Simulation summary

The (11-20) surface of GeBiTe2 (space group R-3m) (8.3 Å film) was studied in vdW-DF-cx (remark: doubtful), where its near-Fermi-level density of states (DOS, window half-width ≈ 0.2 eV) equals 0.470 states/eV per atom.